DFT results

wurtzite GaN (P63mc), N on Ga's site, net spin 1 μB at charge +3 and 0 μB at charge +2
functional: HISS
remark: this method missed its lab check
(+2/+3) thermodynamic transition level above the valence band edge: 0.74 eV
(+2/+3) thermodynamic transition level below the conduction band edge: 3.32 eV

anatase TiO2 (I41/amd), interstitial Si
functional: HSE06 + a hydrogenic model with r2SCAN's band mass
remark: a lower state may be missing; the host's gap is unsure; this method missed its lab check
(0/+1) thermodynamic transition level above the valence band edge: 3.68 eV
(0/+1) thermodynamic transition level below the conduction band edge: 0.00 eV

B-Ta2O5, F interstitial
functional: DFT-HSE06
remark: a lower state may be missing; the guest may have taken a host atom's site; a charge may not be stable; the host's gap is unsure; this method missed its lab check
(+2/+3) thermodynamic transition level above the valence band edge: 1.39 eV
(+2/+3) thermodynamic transition level below the conduction band edge: 3.37 eV
(+1/+2) thermodynamic transition level above the valence band edge: 1.55 eV
(+1/+2) thermodynamic transition level below the conduction band edge: 3.21 eV

4H-SiC, interstitial Si, ground-state configuration in each charge state
functional: DD-r2SCAN
remark: not checked against measurements
(-2/0) thermodynamic transition level above the valence band edge: 3.29 eV
pressure coefficient of ε(0/-2) − EV: 19 meV/GPa
pressure coefficient of the (0/-2) transition level relative to the conduction band, as depth below the CBM: -16 meV/GPa

interstitial O in amorphous InGaZnO4 of low density (5.24 g/cm³), at a site where it rests at charge 0 as a peroxide ion, with O bonded to Ga at 1.93 Å, In at 2.14 Å, and O bonded to In at 2.24 Å, Zn at 2.31 Å, In at 2.31 Å
functional: DFT-r2SCAN
remark: a learned potential made the glass; not checked against measurements, and a related check on crystals missed; one site in one model
(-2/0) thermodynamic transition level above the valence band edge: 0.64 eV

single Na atom adsorbed on a suspended 2H-MoS2 monolayer
functional: dielectric-dependent range-separated hybrid r2SCAN
remark: a shallow level, mostly set by the cell's size; depends on the cell's size; such values missed their lab check
(0/+1) thermodynamic transition level above the valence band edge: 2.04 eV
(0/+1) thermodynamic transition level below the conduction band edge: 0.71 eV
Fermi-level position of the +1/0 charge-state transition, with the vacuum level as zero: -4.62 eV

YAG (Al5Y3O12), B-on-Y substitution
functional: r2SCAN with HSE06 band edges + a polaron self-interaction correction
remark: the host's gap may be too narrow
(0/+1) thermodynamic transition level above the valence band edge: 1.63 eV
(0/+1) thermodynamic transition level below the conduction band edge: 4.62 eV

Se-substitutional Ni in freestanding ML 2H-WSe2
functional: r2SCAN+rVV10
remark: such values missed their lab check
(-1/0) thermodynamic transition level above the valence band edge: 1.60 eV
(-1/0) thermodynamic transition level below the conduction band edge: 0.10 eV
Fermi-level position of the 0/-1 charge-state transition, with the vacuum level as zero: -3.74 eV

ordered In0.125Al0.875N (Cm), Co interstitial, ordered alloy
functional: G0W0@r2SCAN + r2SCAN relaxation energies
remark: a lower state may be missing; less sure for a partly filled d or f shell; the host's gap may be too narrow; not converged with the cell's size; not checked against measurements
(-1/0) thermodynamic transition level above the valence band edge: 4.53 eV

monoclinic HfO2 (P21/c), Sr-on-Hf substitution, M_tot = 2 μ_B at q = +2, M_tot = 1 μ_B at q = +1, metastable state at q = +2
functional: DD-r2SCAN
remark: the host itself traps this carrier about as well
(+1/+2) thermodynamic transition level above the valence band edge: 0.75 eV
(+1/+2) thermodynamic transition level below the conduction band edge: 5.84 eV

cubic CdS (F-43m), P-on-Cd substitution
functional: r2SCAN with HSE06 band edges
remark: an unsure finite-size correction
(+1/+3) thermodynamic transition level above the valence band edge: 0.89 eV
(+1/+3) thermodynamic transition level below the conduction band edge: 1.22 eV

S on W's site in free-standing monolayer 2H-WS2
functional: rev-vdW-DF2
remark: such values missed their lab check
(0/+1) thermodynamic transition level above the valence band edge: -0.06 eV
(0/+1) thermodynamic transition level below the conduction band edge: 1.92 eV
Fermi-level position of the +1/0 charge-state transition, with the vacuum level as zero: -5.99 eV
(-1/0) thermodynamic transition level above the valence band edge: 1.41 eV
(-1/0) thermodynamic transition level below the conduction band edge: 0.46 eV
Fermi-level position of the 0/-1 charge-state transition, with the vacuum level as zero: -4.52 eV